{"formula": "diamond cubic silicon", "sg": "Fd3̄m, cubic", "case": "vanadium interstitial, charge +2, spin 3/2, about Td symmetry, nucleus: Si with 4 Si at 2.35 to 2.36 Å, 6.09 Å from the atom with the most spin, mean of 24 alike", "xc": "r²SCAN on HSE06 geometries", "net spin on the atom (in its Voronoi cell) [electrons]": 0.003}
{"formula": "β-silicon nitride", "case": "complex of an O atom occupying a N lattice site and an O interstitial (O(N)–Oᵢ), charge 0, spin 1/2, on the N site with 3 Si at a mean 1.73 Å, about Cs symmetry, nucleus: Si with 4 N at 1.73 to 1.77 Å, 2.49 Å from the atom with the most spin", "xc": "r²SCAN on HSE06 geometries", "net spin on the atom (in its Voronoi cell) [electrons]": -0.004}